{"formula": "LaEuZr2O7", "sg": "No. 74", "xc": "r2SCAN", "nearest neighbours (Zr–O) [Å]": 2.09, "nearest neighbours (Eu–O) [Å]": 2.27, "nearest neighbours (La–O) [Å]": 2.37}
{"formula": "Ni2IrSi", "sg": "No. 123", "xc": "r2SCAN", "nearest neighbours (Ir–Si) [Å]": 2.50, "nearest neighbours (Ni–Ni) [Å]": 2.50}
{"formula": "La2SnBi4", "sg": "No. 139", "xc": "r²SCAN+rVV10", "nearest neighbours (La–Bi) [Å]": 3.41, "nearest neighbours (Sn–Bi) [Å]": 3.41}
{"formula": "SrMg2SnSi", "sg": "I4mm", "xc": "r2SCAN", "nearest neighbours (Sn–Si) [Å]": 2.68, "nearest neighbours (Mg–Si) [Å]": 2.74, "nearest neighbours (Sr–Sn) [Å]": 3.52}
{"formula": "V2CrB2", "sg": "No. 127", "xc": "r2SCAN", "nearest neighbours (B–B) [Å]": 1.79, "nearest neighbours (V–B) [Å]": 2.23, "nearest neighbours (Cr–B) [Å]": 2.27}
{"formula": "ScAl2", "sg": "No. 194", "xc": "r2SCAN", "nearest neighbours (Al–Al) [Å]": 2.59, "nearest neighbours (Sc–Al) [Å]": 3.11}
{"formula": "Sr2RhZn3Ga4", "sg": "No. 115", "xc": "r2SCAN", "nearest neighbours (Rh–Ga) [Å]": 2.51, "nearest neighbours (Zn–Ga) [Å]": 2.51, "nearest neighbours (Sr–Zn) [Å]": 3.30}
{"formula": "SrAsO3", "sg": "No. 1", "xc": "r2SCAN", "nearest neighbours (As–O) [Å]": 1.67, "nearest neighbours (Sr–O) [Å]": 2.46}